Calculated properties

hexagonal germanium dioxide, nitrogen–hydrogen complex (N_O–H_i), charge 0, atom: Ge with 3 O at 1.76 Å and 1 N at 1.81 Å, 1.8 Å from the defect / r2SCAN meta-GGA / ground-state partial charge on germanium from Bader analysis 2.44 e / Ge Bader charge variation ΔQ with respect to the perfect lattice -0.08 e